Compound, Symmetry, Theory, Result
Mn2Al, I4/mmm, r2SCAN with the RPA's correction, average vacancy-set energy with RPA correction 1.78 eV
Zr₂N₂Se, "P6₃/mmc, no. 194", r²SCAN, ΔE_f -1.90 eV per atom
alpha-NaVO₃ (110) surface, "C2/c, no. 15", r²SCAN, E_surf 0.35 J/m2
V₄O₇, "P-1, no. 2", r2SCAN+U, interstitial lithium storage capacity 42 mAh/g